Relaxed structures from a DFT study of these cases:
- Hf(NO3)4 adsorbed on a full inhibitor layer of (dimethylamino)trimethylsilane (bound by SiMe3(NMe2) + H* → SiC3H9* + C2H7N; 2.5 per nm²) on amorphous HfO2 with 6.7 OH per nm²
- the reaction Hf(NO3)4 → Hf(NO3)3* + NO3* at a full inhibitor layer of (dimethylamino)trimethylsilane (bound by SiMe3(NMe2) + H* → SiC3H9* + C2H7N; 2.5 per nm²) on amorphous HfO2 with 6.7 OH per nm²
- the reaction O-H* + Hf(NO3)4 → O-Hf(NO3)3* + HNO3 at a full inhibitor layer of (dimethylamino)trimethylsilane (bound by SiMe3(NMe2) + H* → SiC3H9* + C2H7N; 2.5 per nm²) on amorphous HfO2 with 6.7 OH per nm²
- the reaction O-[C3H9Si]* + Hf(NO3)4 → O-Hf(NO3)3* + [C3H9Si]NO3 at a full inhibitor layer of (dimethylamino)trimethylsilane (bound by SiMe3(NMe2) + H* → SiC3H9* + C2H7N; 2.5 per nm²) on amorphous HfO2 with 6.7 OH per nm²
- Hf(NO3)4 adsorbed on a full inhibitor layer of (dimethylamino)trimethylsilane (bound by SiMe3(NMe2) + H* → SiC3H9* + C2H7N; 2.5 per nm²), less one molecule per cell, on amorphous HfO2 with 6.7 OH per nm²
- the reaction Hf(NO3)4 → Hf(NO3)3* + NO3* at a full inhibitor layer of (dimethylamino)trimethylsilane (bound by SiMe3(NMe2) + H* → SiC3H9* + C2H7N; 2.5 per nm²), less one molecule per cell, on amorphous HfO2 with 6.7 OH per nm²
- the reaction O-H* + Hf(NO3)4 → O-Hf(NO3)3* + HNO3 at a full inhibitor layer of (dimethylamino)trimethylsilane (bound by SiMe3(NMe2) + H* → SiC3H9* + C2H7N; 2.5 per nm²), less one molecule per cell, on amorphous HfO2 with 6.7 OH per nm²
- the reaction O-[C3H9Si]* + Hf(NO3)4 → O-Hf(NO3)3* + [C3H9Si]NO3 at a full inhibitor layer of (dimethylamino)trimethylsilane (bound by SiMe3(NMe2) + H* → SiC3H9* + C2H7N; 2.5 per nm²), less one molecule per cell, on amorphous HfO2 with 6.7 OH per nm²

They can include metastable forms and reference structures, such as a clean host or a free molecule. Learned potentials proposed many of the starting structures, and made any amorphous part.

A slab (C6H30Hf28O63Si2), relaxed in r2SCAN+rVV10 with the first 49 atoms held:
129
Lattice="11.0452 0 0 -0.3012 10.8186 0 0 0 30" pbc="T T F"
H 3.936 6.808 6
O 4.147 7.473 6.655
H 0.503 1.544 7.021
H 2.618 3.776 7.005
O 1.034 0.885 7.479
O 1.971 3.436 7.627
H 6.892 8.544 7.691
O 1.544 9.102 7.87
O 9.528 8.735 8.066
Hf 3.057 7.979 8.209
H 4.377 10.627 8.22
O 2.018 6.307 8.3
O 4.565 9.685 8.312
O 6.901 8.257 8.61
Hf -0.088 9.996 8.559
O 10.165 4.413 8.75
Hf 2.333 1.742 8.914
O 4.261 1.958 8.916
Hf 1.026 4.792 8.981
H 6.879 6.044 8.958
O 9.872 0.572 9.287
O 6.962 5.309 9.578
O 7.571 2.533 9.751
Hf 8.725 8.243 9.782
O 1.72 0.124 9.932
Hf 5.617 9.168 10.042
O 1.548 3.061 10.13
Hf 8.717 4.309 10.109
O 3.958 7.954 10.117
Hf 5.618 2.347 10.356
O 9.403 6.454 10.389
O 10.53 9.066 10.431
O 5.564 0.263 10.567
Hf 8.797 1.012 10.78
O 7.66 9.826 10.836
O 0.983 5.385 10.872
O 5.046 4.194 10.951
O 6.887 7.56 10.973
O 9.74 2.813 11.216
Hf 6.206 5.764 11.69
O 1.466 8.172 11.661
Hf 0.733 10.249 11.7
Hf -0.152 6.857 11.828
Hf 0.517 3.438 11.92
O 7.726 4.499 11.956
O 4.279 2.079 12.061
O 6.846 1.814 12.203
Hf 3.387 7.977 12.179
O 5.192 9.052 12.168
O 9.965 0.175 12.262
O 0.994 1.491 12.348
O 4.181 6.121 12.35
Hf 5.163 0.299 12.628
O 10.291 5.044 12.6
O 2.787 10.185 12.55
Hf 7.388 8.704 12.741
Hf 4.043 3.959 12.818
O 9.408 8.103 12.789
O 2.077 3.981 13.154
O 6.753 6.896 13.472
O 6.703 10.47 13.481
Hf 7.493 3.149 13.592
O 5.81 4.307 13.605
O 0.446 9.913 13.731
O 0.38 6.886 13.925
Hf 10.788 1.072 13.994
O -0.059 3.164 14.214
O 2.999 8.11 14.242
O 8.863 1.744 14.272
O 4.466 0.068 14.526
Hf 10.229 5.164 14.585
Hf 10.147 8.612 14.749
O 8.289 4.706 14.821
O 7.949 8.78 14.833
Hf 2.25 10.082 14.753
O 3.886 2.813 14.918
H 5.793 4.89 14.934
O 6.549 1.901 15.048
Hf 7.902 0.153 15.141
O 1.563 1.238 15.077
Hf 1.871 3.343 15.119
O 3.216 5.233 15.109
Hf 7.423 6.715 15.374
Hf 1.905 6.822 15.382
O 9.623 10.536 15.4
O 9.461 6.854 15.629
O 0.759 5.051 15.816
O 5.877 5.336 15.86
O 0.989 8.639 15.871
Hf 4.867 1.413 15.966
O 3.094 10.761 16.689
O 6.209 10.804 16.692
Hf 4.192 4.821 16.871
O 6.606 7.726 16.908
H 6.078 9.886 16.994
H 10.4 3.012 17.223
O 2.513 3.485 17.185
O 2.952 6.569 17.201
H 2.767 0.045 17.409
H 0.16 1.436 17.351
O 5.102 2.917 17.476
H 5.99 7.252 17.481
H 7.686 4.22 17.796
C -0.051 2.369 17.881
H 5.974 3.007 17.874
H 3.049 7.08 18.007
H 8.308 5.814 18.201
Si 1.504 3.214 18.484
O 5.021 5.599 18.527
C 7.842 4.917 18.625
H 0.61 5.512 18.611
H 10.361 2.122 18.738
H 2.578 1.105 19.293
H 8.578 4.467 19.298
C 1.09 4.829 19.314
Si 6.274 5.38 19.562
C 2.398 2.107 19.691
H 1.988 5.314 19.706
H 6.799 7.783 19.795
H 3.37 2.531 19.956
H 0.409 4.666 20.155
H 5.769 3.038 20.281
C 6.603 6.963 20.491
H 1.819 1.992 20.611
C 5.852 4.012 20.769
H 7.478 6.863 21.139
H 5.753 7.245 21.117
H 4.897 4.214 21.261
H 6.613 3.926 21.548

A slab (C6H29Hf29N3O72Si2), relaxed in r2SCAN+rVV10 with the first 49 atoms held:
141
Lattice="11.0452 0 0 -0.3012 10.8186 0 0 0 30" pbc="T T F"
H 3.936 6.808 6
O 4.147 7.473 6.655
H 0.503 1.544 7.021
H 2.618 3.776 7.005
O 1.034 0.885 7.479
O 1.971 3.436 7.627
H 6.892 8.544 7.691
O 1.544 9.102 7.87
O 9.528 8.735 8.066
Hf 3.057 7.979 8.209
H 4.377 10.627 8.22
O 2.018 6.307 8.3
O 4.565 9.685 8.312
O 6.901 8.257 8.61
Hf -0.088 9.996 8.559
O 10.165 4.413 8.75
Hf 2.333 1.742 8.914
O 4.261 1.958 8.916
Hf 1.026 4.792 8.981
H 6.879 6.044 8.958
O 9.872 0.572 9.287
O 6.962 5.309 9.578
O 7.571 2.533 9.751
Hf 8.725 8.243 9.782
O 1.72 0.124 9.932
Hf 5.617 9.168 10.042
O 1.548 3.061 10.13
Hf 8.717 4.309 10.109
O 3.958 7.954 10.117
Hf 5.618 2.347 10.356
O 9.403 6.454 10.389
O 10.53 9.066 10.431
O 5.564 0.263 10.567
Hf 8.797 1.012 10.78
O 7.66 9.826 10.836
O 0.983 5.385 10.872
O 5.046 4.194 10.951
O 6.887 7.56 10.973
O 9.74 2.813 11.216
Hf 6.206 5.764 11.69
O 1.466 8.172 11.661
Hf 0.733 10.249 11.7
Hf -0.152 6.857 11.828
Hf 0.517 3.438 11.92
O 7.726 4.499 11.956
O 4.279 2.079 12.061
O 6.846 1.814 12.203
Hf 3.387 7.977 12.179
O 5.192 9.052 12.168
O 9.996 0.175 12.229
O 1.012 1.5 12.35
O 4.188 6.126 12.351
Hf 5.185 0.3 12.634
O 10.287 5.045 12.6
O 2.787 10.176 12.551
Hf 4.033 3.954 12.815
O 9.402 8.112 12.826
Hf 7.388 8.712 12.757
O 2.066 4.005 13.155
O 6.782 6.88 13.472
O 6.723 10.471 13.497
Hf 7.485 3.153 13.581
O 5.801 4.324 13.607
O 0.455 9.901 13.727
O 0.384 6.872 13.929
Hf 10.79 1.074 13.974
O 8.862 1.76 14.208
O -0.057 3.168 14.218
O 3.01 8.1 14.251
O 4.458 0.056 14.516
Hf 10.246 5.156 14.586
Hf 2.248 10.074 14.747
O 3.866 2.787 14.83
O 8.279 4.744 14.799
Hf 10.158 8.607 14.782
H 5.764 4.948 14.896
O 7.893 8.738 14.915
O 6.524 1.895 15.018
O 1.55 1.235 15.086
Hf 1.869 3.34 15.12
O 3.232 5.209 15.119
Hf 7.914 0.211 15.181
Hf 7.455 6.685 15.347
O 9.615 10.524 15.304
Hf 1.919 6.807 15.389
O 9.471 6.833 15.646
O 0.774 5.044 15.822
O 5.857 5.407 15.827
Hf 4.822 1.444 15.92
O 0.993 8.627 15.865
O 6.078 10.589 16.581
O 3.076 10.805 16.703
Hf 4.207 4.843 16.89
O 8.53 1.301 17.1
O 2.585 3.452 17.163
O 2.946 6.551 17.213
O 6.606 7.564 17.157
H 2.7 0.19 17.357
H 0.06 1.691 17.409
O 5.161 2.953 17.404
H 10.448 3.333 17.585
H 6.059 6.877 17.623
H 6.043 3.078 17.786
O 8.646 9.207 17.762
H 3.156 7.185 17.91
C 0.011 2.565 18.067
Hf 6.429 9.439 18.068
N 7.949 1.513 18.187
O 4.44 8.531 18.434
O 5.164 5.628 18.487
O 7.767 2.648 18.598
Si 1.701 3.156 18.556
O 7.566 0.521 18.899
H 8.033 5.915 18.9
H 10.523 2.252 18.97
H 1.025 5.488 18.997
N 8.863 8.797 18.965
H 2.139 0.81 19.245
N 4.088 9.386 19.339
H 3.617 1.78 19.397
O 9.939 8.479 19.365
C 2.533 1.791 19.524
C 1.588 4.729 19.544
O 5.028 10.227 19.593
O 7.795 8.76 19.69
H 2.567 5.151 19.786
C 7.697 5.555 19.877
O 3.025 9.38 19.867
H 8.14 4.57 20.023
Si 5.826 5.475 19.997
H 5.631 2.996 20.2
H 1.072 4.539 20.489
H 2.333 1.897 20.594
H 8.111 6.23 20.629
C 5.309 3.863 20.78
H 4.229 3.799 20.923
H 5.679 7.824 20.872
H 4.12 6.985 21.021
C 5.204 6.864 21.088
H 5.774 3.78 21.767
H 5.442 6.638 22.131

A slab (C6H30Hf28O63Si2), relaxed in r2SCAN+rVV10 with the first 49 atoms held:
129
Lattice="11.0452 0 0 -0.3012 10.8186 0 0 0 30" pbc="T T F"
H 3.936 6.808 6
O 4.147 7.473 6.655
H 0.503 1.544 7.021
H 2.618 3.776 7.005
O 1.034 0.885 7.479
O 1.971 3.436 7.627
H 6.892 8.544 7.691
O 1.544 9.102 7.87
O 9.528 8.735 8.066
Hf 3.057 7.979 8.209
H 4.377 10.627 8.22
O 2.018 6.307 8.3
O 4.565 9.685 8.312
O 6.901 8.257 8.61
Hf -0.088 9.996 8.559
O 10.165 4.413 8.75
Hf 2.333 1.742 8.914
O 4.261 1.958 8.916
Hf 1.026 4.792 8.981
H 6.879 6.044 8.958
O 9.872 0.572 9.287
O 6.962 5.309 9.578
O 7.571 2.533 9.751
Hf 8.725 8.243 9.782
O 1.72 0.124 9.932
Hf 5.617 9.168 10.042
O 1.548 3.061 10.13
Hf 8.717 4.309 10.109
O 3.958 7.954 10.117
Hf 5.618 2.347 10.356
O 9.403 6.454 10.389
O 10.53 9.066 10.431
O 5.564 0.263 10.567
Hf 8.797 1.012 10.78
O 7.66 9.826 10.836
O 0.983 5.385 10.872
O 5.046 4.194 10.951
O 6.887 7.56 10.973
O 9.74 2.813 11.216
Hf 6.206 5.764 11.69
O 1.466 8.172 11.661
Hf 0.733 10.249 11.7
Hf -0.152 6.857 11.828
Hf 0.517 3.438 11.92
O 7.726 4.499 11.956
O 4.279 2.079 12.061
O 6.846 1.814 12.203
Hf 3.387 7.977 12.179
O 5.192 9.052 12.168
O 9.965 0.175 12.262
O 0.995 1.491 12.349
O 4.181 6.121 12.349
O 2.787 10.185 12.549
Hf 5.163 0.299 12.628
O 10.291 5.045 12.6
Hf 7.387 8.704 12.742
Hf 4.043 3.959 12.819
O 9.408 8.103 12.789
O 2.077 3.98 13.154
O 6.754 6.895 13.473
O 6.703 10.47 13.481
Hf 7.493 3.148 13.592
O 5.81 4.306 13.606
O 0.446 9.913 13.731
O 0.38 6.886 13.924
Hf 10.788 1.071 13.993
O -0.06 3.164 14.214
O 2.999 8.111 14.242
O 8.863 1.743 14.272
O 4.466 0.068 14.526
Hf 10.229 5.164 14.585
Hf 10.147 8.612 14.749
O 8.289 4.706 14.821
O 7.948 8.78 14.833
Hf 2.25 10.081 14.753
O 3.886 2.814 14.92
H 5.795 4.888 14.936
O 6.549 1.9 15.047
Hf 7.902 0.151 15.141
O 1.562 1.238 15.079
Hf 1.87 3.341 15.119
O 3.217 5.233 15.106
Hf 7.424 6.714 15.375
Hf 1.906 6.821 15.38
O 9.623 10.536 15.4
O 9.461 6.854 15.629
O 0.76 5.051 15.814
O 5.879 5.333 15.862
O 0.989 8.638 15.87
Hf 4.867 1.412 15.966
O 3.093 10.759 16.689
O 6.208 10.803 16.691
Hf 4.191 4.819 16.869
O 6.61 7.723 16.912
H 6.077 9.886 16.993
O 2.512 3.482 17.183
O 2.953 6.57 17.197
H 0.13 1.477 17.343
H 10.384 3.063 17.25
H 2.769 0.041 17.411
O 5.101 2.915 17.476
H 5.996 7.247 17.486
H 7.694 4.224 17.841
C -0.067 2.404 17.89
H 5.97 3.005 17.879
H 3.048 7.077 18.006
H 8.281 5.835 18.233
Si 1.507 3.221 18.487
O 5.011 5.594 18.53
H 0.659 5.535 18.629
C 7.831 4.934 18.663
H 10.354 2.149 18.752
H 2.508 1.077 19.295
H 8.571 4.506 19.346
C 1.128 4.84 19.328
Si 6.248 5.373 19.582
C 2.387 2.091 19.683
H 2.038 5.306 19.717
H 3.384 2.474 19.915
H 6.744 7.779 19.851
H 0.448 4.685 20.17
H 5.766 3.017 20.269
C 6.543 6.949 20.533
H 1.83 2.014 20.621
C 5.819 3.989 20.767
H 5.677 7.214 21.145
H 4.849 4.169 21.237
H 7.406 6.852 21.199
H 6.562 3.908 21.565

A slab (C6H30Hf29N4O75Si2), relaxed in r2SCAN+rVV10 with the first 49 atoms held:
146
Lattice="11.0452 0 0 -0.3012 10.8186 0 0 0 30" pbc="T T F"
H 3.936 6.808 6
O 4.147 7.473 6.655
H 0.503 1.544 7.021
H 2.618 3.776 7.005
O 1.034 0.885 7.479
O 1.971 3.436 7.627
H 6.892 8.544 7.691
O 1.544 9.102 7.87
O 9.528 8.735 8.066
Hf 3.057 7.979 8.209
H 4.377 10.627 8.22
O 2.018 6.307 8.3
O 4.565 9.685 8.312
O 6.901 8.257 8.61
Hf -0.088 9.996 8.559
O 10.165 4.413 8.75
Hf 2.333 1.742 8.914
O 4.261 1.958 8.916
Hf 1.026 4.792 8.981
H 6.879 6.044 8.958
O 9.872 0.572 9.287
O 6.962 5.309 9.578
O 7.571 2.533 9.751
Hf 8.725 8.243 9.782
O 1.72 0.124 9.932
Hf 5.617 9.168 10.042
O 1.548 3.061 10.13
Hf 8.717 4.309 10.109
O 3.958 7.954 10.117
Hf 5.618 2.347 10.356
O 9.403 6.454 10.389
O 10.53 9.066 10.431
O 5.564 0.263 10.567
Hf 8.797 1.012 10.78
O 7.66 9.826 10.836
O 0.983 5.385 10.872
O 5.046 4.194 10.951
O 6.887 7.56 10.973
O 9.74 2.813 11.216
Hf 6.206 5.764 11.69
O 1.466 8.172 11.661
Hf 0.733 10.249 11.7
Hf -0.152 6.857 11.828
Hf 0.517 3.438 11.92
O 7.726 4.499 11.956
O 4.279 2.079 12.061
O 6.846 1.814 12.203
Hf 3.387 7.977 12.179
O 5.192 9.052 12.168
O 10.004 0.177 12.222
O 1.021 1.504 12.341
O 4.191 6.127 12.351
Hf 5.17 0.292 12.631
O 10.28 5.047 12.593
O 2.798 10.185 12.556
Hf 4.029 3.957 12.81
O 9.407 8.11 12.811
Hf 7.391 8.702 12.751
O 2.061 4.036 13.152
O 6.773 6.879 13.483
O 6.716 10.464 13.491
Hf 7.457 3.155 13.599
O 5.782 4.309 13.645
O 0.458 9.902 13.717
O 0.386 6.876 13.922
Hf 10.797 1.086 13.96
O 8.849 1.755 14.193
O -0.063 3.173 14.208
O 3.023 8.099 14.248
O 4.499 0.015 14.542
Hf 10.229 5.158 14.576
Hf 2.241 10.069 14.747
O 3.834 2.768 14.762
O 8.264 4.739 14.81
Hf 10.167 8.603 14.774
O 7.914 8.741 14.876
H 5.724 4.994 15.007
O 1.553 1.245 15.065
O 6.53 1.839 15.121
Hf 1.853 3.361 15.115
Hf 7.951 0.18 15.153
O 3.226 5.21 15.162
O 9.641 10.535 15.276
Hf 7.463 6.701 15.372
Hf 1.921 6.804 15.386
O 9.475 6.831 15.626
O 0.757 5.058 15.811
O 0.999 8.63 15.846
Hf 4.74 1.493 15.905
O 5.832 5.459 15.913
H 5.537 9.657 16.084
O 6.079 10.297 16.57
O 3.066 10.787 16.654
Hf 4.166 4.878 16.992
O 8.528 1.061 17.119
H -0.044 1.798 17.183
O 2.55 3.456 17.151
O 2.928 6.622 17.237
O 6.765 7.64 17.188
H 2.782 0.048 17.416
O 5.084 2.965 17.377
H 10.352 3.439 17.447
O 8.799 9.155 17.523
H 6.216 6.998 17.674
H 5.955 3.095 17.786
N 7.774 1.665 17.941
C 10.94 2.633 17.887
O 7.75 2.877 18.005
H 2.931 7.181 18.022
Hf 6.782 9.475 18.444
N 9.491 9.796 18.415
O 10.675 9.92 18.353
Si 1.576 3.134 18.488
O 7.044 0.953 18.69
O 5.014 5.445 18.684
O 4.899 8.373 18.727
H 10.384 2.258 18.753
H 0.935 5.466 18.944
N 4.106 9.362 18.993
O 4.693 10.474 19.012
H 1.806 0.751 19.08
O 2.929 9.188 19.168
O 8.76 10.267 19.343
H 3.348 1.586 19.355
C 2.265 1.681 19.426
H 7.88 5.425 19.36
C 1.462 4.69 19.505
H 2.436 5.087 19.798
O 7.557 7.93 19.805
H 5.242 2.641 20.183
Si 5.543 5.123 20.222
C 7.414 5.022 20.26
H 7.716 3.977 20.352
H 0.898 4.497 20.421
H 2.018 1.757 20.488
O 6.553 9.621 20.65
C 4.916 3.468 20.818
H 3.83 3.425 20.907
N 7.24 8.559 20.889
H 7.827 5.57 21.109
H 4.986 7.434 21.061
C 4.836 6.405 21.386
H 3.756 6.262 21.483
H 5.329 3.287 21.815
O 7.547 8.194 21.977
H 5.268 6.3 22.384

A slab (C6H30Hf28O63Si2), relaxed in r2SCAN+rVV10 with the first 49 atoms held:
129
Lattice="11.0452 0 0 -0.3012 10.8186 0 0 0 30" pbc="T T F"
H 3.936 6.808 6
O 4.147 7.473 6.655
H 0.503 1.544 7.021
H 2.618 3.776 7.005
O 1.034 0.885 7.479
O 1.971 3.436 7.627
H 6.892 8.544 7.691
O 1.544 9.102 7.87
O 9.528 8.735 8.066
Hf 3.057 7.979 8.209
H 4.377 10.627 8.22
O 2.018 6.307 8.3
O 4.565 9.685 8.312
O 6.901 8.257 8.61
Hf -0.088 9.996 8.559
O 10.165 4.413 8.75
Hf 2.333 1.742 8.914
O 4.261 1.958 8.916
Hf 1.026 4.792 8.981
H 6.879 6.044 8.958
O 9.872 0.572 9.287
O 6.962 5.309 9.578
O 7.571 2.533 9.751
Hf 8.725 8.243 9.782
O 1.72 0.124 9.932
Hf 5.617 9.168 10.042
O 1.548 3.061 10.13
Hf 8.717 4.309 10.109
O 3.958 7.954 10.117
Hf 5.618 2.347 10.356
O 9.403 6.454 10.389
O 10.53 9.066 10.431
O 5.564 0.263 10.567
Hf 8.797 1.012 10.78
O 7.66 9.826 10.836
O 0.983 5.385 10.872
O 5.046 4.194 10.951
O 6.887 7.56 10.973
O 9.74 2.813 11.216
Hf 6.206 5.764 11.69
O 1.466 8.172 11.661
Hf 0.733 10.249 11.7
Hf -0.152 6.857 11.828
Hf 0.517 3.438 11.92
O 7.726 4.499 11.956
O 4.279 2.079 12.061
O 6.846 1.814 12.203
Hf 3.387 7.977 12.179
O 5.192 9.052 12.168
O 9.961 0.17 12.262
O 0.988 1.484 12.343
O 4.178 6.114 12.342
O 2.79 10.18 12.546
Hf 5.162 0.299 12.631
O 10.292 5.041 12.594
Hf 7.386 8.701 12.741
Hf 4.043 3.978 12.803
O 9.405 8.097 12.788
O 2.087 3.925 13.155
O 6.743 6.891 13.47
O 6.7 10.465 13.481
Hf 7.489 3.137 13.601
O 5.799 4.284 13.618
O 0.447 9.908 13.729
O 0.379 6.883 13.918
Hf 10.79 1.068 13.991
O -0.064 3.161 14.215
O 3.004 8.109 14.238
O 8.866 1.737 14.268
O 4.449 0.098 14.524
Hf 10.224 5.162 14.577
O 8.284 4.703 14.817
Hf 10.15 8.603 14.75
O 7.946 8.771 14.832
Hf 2.249 10.08 14.753
H 5.801 4.873 14.959
Hf 7.911 0.14 15.139
O 1.569 1.233 15.071
O 6.558 1.875 15.058
O 3.905 2.846 15.102
Hf 1.863 3.338 15.137
O 3.203 5.211 15.066
Hf 7.421 6.701 15.371
Hf 1.916 6.81 15.376
O 9.629 10.528 15.397
O 9.457 6.846 15.625
O 0.749 5.056 15.805
O 5.88 5.319 15.882
O 0.988 8.627 15.867
Hf 4.903 1.364 16.019
O 3.104 10.714 16.695
O 6.23 10.746 16.695
Hf 4.178 4.719 16.836
O 6.63 7.697 16.927
H 6.12 9.82 16.983
H 10.326 2.97 17.217
O 2.415 3.525 17.213
O 2.992 6.535 17.157
H 0.138 1.432 17.415
H 2.494 10.774 17.436
O 5.048 2.825 17.534
H 6.056 7.21 17.528
C 10.928 2.373 17.911
H 3.058 6.983 18.001
H 5.651 2.901 18.278
Si 1.399 3.297 18.503
H 0.43 5.567 18.513
O 4.867 5.402 18.595
H 10.285 2.131 18.763
C 0.915 4.93 19.256
H 2.574 1.279 19.374
H 7.687 6.634 19.379
H 7.258 3.558 19.463
H 1.79 5.458 19.643
C 2.321 2.269 19.762
H 3.259 2.758 20.036
Si 5.636 5.375 20.032
H 6.443 7.727 19.967
H 0.222 4.785 20.089
C 6.898 6.747 20.127
H 5.863 2.884 20.343
C 6.539 3.742 20.269
H 1.736 2.129 20.674
H 7.372 6.761 21.112
H 7.116 3.761 21.198
H 3.855 6.526 21.326
H 3.649 4.776 21.41
C 4.392 5.577 21.414
H 4.883 5.568 22.39

A slab (C6H30Hf29N4O75Si2), relaxed in r2SCAN+rVV10 with the first 49 atoms held:
146
Lattice="11.0452 0 0 -0.3012 10.8186 0 0 0 30" pbc="T T F"
H 3.936 6.808 6
O 4.147 7.473 6.655
H 0.503 1.544 7.021
H 2.618 3.776 7.005
O 1.034 0.885 7.479
O 1.971 3.436 7.627
H 6.892 8.544 7.691
O 1.544 9.102 7.87
O 9.528 8.735 8.066
Hf 3.057 7.979 8.209
H 4.377 10.627 8.22
O 2.018 6.307 8.3
O 4.565 9.685 8.312
O 6.901 8.257 8.61
Hf -0.088 9.996 8.559
O 10.165 4.413 8.75
Hf 2.333 1.742 8.914
O 4.261 1.958 8.916
Hf 1.026 4.792 8.981
H 6.879 6.044 8.958
O 9.872 0.572 9.287
O 6.962 5.309 9.578
O 7.571 2.533 9.751
Hf 8.725 8.243 9.782
O 1.72 0.124 9.932
Hf 5.617 9.168 10.042
O 1.548 3.061 10.13
Hf 8.717 4.309 10.109
O 3.958 7.954 10.117
Hf 5.618 2.347 10.356
O 9.403 6.454 10.389
O 10.53 9.066 10.431
O 5.564 0.263 10.567
Hf 8.797 1.012 10.78
O 7.66 9.826 10.836
O 0.983 5.385 10.872
O 5.046 4.194 10.951
O 6.887 7.56 10.973
O 9.74 2.813 11.216
Hf 6.206 5.764 11.69
O 1.466 8.172 11.661
Hf 0.733 10.249 11.7
Hf -0.152 6.857 11.828
Hf 0.517 3.438 11.92
O 7.726 4.499 11.956
O 4.279 2.079 12.061
O 6.846 1.814 12.203
Hf 3.387 7.977 12.179
O 5.192 9.052 12.168
O 9.965 0.159 12.247
O 0.976 1.475 12.333
O 4.171 6.111 12.327
Hf 5.186 0.308 12.648
O 10.299 5.029 12.599
O 2.813 10.167 12.556
Hf 4 4.009 12.718
O 9.405 8.097 12.777
Hf 7.385 8.71 12.757
O 2.089 3.788 13.2
O 6.773 6.876 13.47
O 6.682 10.459 13.542
Hf 7.464 3.12 13.626
O 5.717 4.205 13.616
O 0.455 9.895 13.715
O 0.391 6.859 13.902
Hf 10.784 1.064 13.987
O 8.846 1.718 14.22
O 3.01 8.09 14.229
O -0.084 3.148 14.265
O 4.387 0.28 14.525
Hf 10.185 5.138 14.586
Hf 10.158 8.587 14.738
Hf 2.249 10.082 14.715
O 8.24 4.678 14.804
H 5.687 5.025 14.811
O 7.967 8.774 14.849
O 3.156 5.141 15.011
O 1.571 1.226 15.077
Hf 7.939 0.154 15.213
O 6.558 1.874 15.152
Hf 1.838 3.332 15.216
Hf 1.906 6.805 15.366
Hf 7.382 6.77 15.419
O 9.658 10.51 15.355
O 3.86 2.818 15.573
O 9.446 6.836 15.587
O 5.75 5.486 15.723
O 0.733 5.056 15.811
O 0.975 8.584 15.857
Hf 4.908 1.192 16.213
H 6.462 3.083 16.435
O 3.122 10.463 16.622
O 6.129 10.56 16.602
Hf 4.185 4.646 16.738
O 6.234 7.947 16.657
H 6.053 9.563 16.736
H 5.418 7.518 16.939
O 3.146 6.563 17.088
O 5.853 3.122 17.211
O 8.731 1.179 17.314
H 10.925 1.967 17.424
O 2.403 3.705 17.42
O 7.635 5.682 17.531
H 2.66 10.358 17.456
O 8.441 3.273 17.825
H 3.134 6.992 17.946
N 8.245 2.033 18.043
H 10.642 5.128 17.98
H 1.128 1.122 18.317
C 0.428 1.961 18.368
O 4.401 1.183 18.471
N 8.192 6.246 18.538
O 8.806 7.265 18.49
O 5.058 5.146 18.556
Si 1.361 3.537 18.695
C 0.222 5.004 18.864
O 7.507 1.764 19.021
Hf 6.54 4.032 18.953
H 0.782 5.935 18.997
H 10.755 1.739 19.162
H 6.041 7.739 19.384
N 4.795 1.448 19.637
O 7.993 5.589 19.628
H 10.623 4.879 19.739
O 5.204 2.636 19.903
H 3.398 6.204 20.043
C 2.258 3.335 20.324
H 3.159 3.942 20.393
C 6.167 7.981 20.441
O 4.719 0.636 20.528
H 2.537 2.295 20.51
H 5.774 8.992 20.592
H 7.234 8.004 20.666
C 3.454 6.669 21.028
H 3.008 7.667 20.976
H 1.587 3.634 21.133
O 7.362 3.667 21.181
O 5.834 5.175 21.217
Si 5.221 6.838 21.535
H 2.867 6.07 21.725
N 6.833 4.53 21.885
O 7.091 4.795 23.017
C 5.418 7.221 23.333
H 4.893 8.163 23.521
H 6.459 7.355 23.625
H 4.975 6.457 23.972
